Simulation summary

r2SCAN meta-GGA gives Sc₄Ag₃Zn₃(001) (P4/mmm) a WF of 4.0 eV.
r2SCAN meta-GGA predicts that the (001) surface of Os4ZnAl6Si (P2) has a WF of 4.5 eV.
r2SCAN meta-GGA gives Tb₃Co₂Ge₃(010) (Cmcm) a WF of 2.9 eV.
r2SCAN meta-GGA predicts that Rb₂PdPt(101) (P2₁/m) has a WF of 2.3 eV.
r2SCAN meta-GGA predicts that ScTa₂N(112) (I4/mmm) has a WF of 3.7 eV.
r2SCAN meta-GGA gives NiCu₁₁Ge₃Sb(101) (P2₁/m) (non-spin-polarized) a WF of 4.6 eV.
r2SCAN meta-GGA predicts that TiTa₂N₃(10-10) (P6₃/mmc) has a WF of 3.8 eV.
r2SCAN meta-GGA predicts that Pd₂TaGa(110) (Fm-3m) has a WF of 4.6 eV.
r2SCAN meta-GGA predicts that BaZnAl₄Si₂(001) (P4/mmm) has a WF of 1.4 eV.
r2SCAN meta-GGA gives PtAl₃(010) (Cmcm) a WF of 3.8 eV.
r2SCAN meta-GGA gives CsRh₃O₆(100) (C2/m) a WF of 4.6 eV.
r2SCAN meta-GGA gives ScFeOs₂Al₂(10-12) (P-3m1) a WF of 4.0 eV.
r2SCAN+rVV10 predicts that BiAlTe₂(0001) (P-3m1) has a WF of 4.5 eV.
r2SCAN meta-GGA predicts that MoGa₂(010) (Cmcm) has a WF of 4.3 eV.
r2SCAN meta-GGA gives CaScO₂(01-12) (R-3m) a WF of 3.5 eV.
r2SCAN+rVV10 gives Sb₇Te(001) (C2/m) a WF of 4.6 eV.
r2SCAN meta-GGA predicts that ScTi₂Tc₄(10-14) (R-3m) has a WF of 4.1 eV.
r2SCAN meta-GGA predicts that Mg₃Co₂Ga₇(11-1) (C2/c) (non-spin-polarized) has a WF of 3.7 eV.
r2SCAN meta-GGA predicts that Hf₃Os₂Au₂(001) (I4/mmm) has a WF of 4.9 eV.
r2SCAN meta-GGA gives TiGaSb(001) (P4/nmm) a WF of 4.3 eV.
r2SCAN+rVV10 gives CsNi₂Sb₂(001) (I4/mmm) (non-spin-polarized) a WF of 1.0 eV.
r2SCAN meta-GGA gives TmAl₂Ge₂(0001) (P6₃/mmc) a WF of 4.4 eV.
r2SCAN meta-GGA predicts that Sr₄In₂N(100) (I4₁/amd) has a WF of 2.7 eV.
DFT (PBEsol) gives Zr₄NiGe(112) (I422) (non-spin-polarized) a WF of 3.7 eV.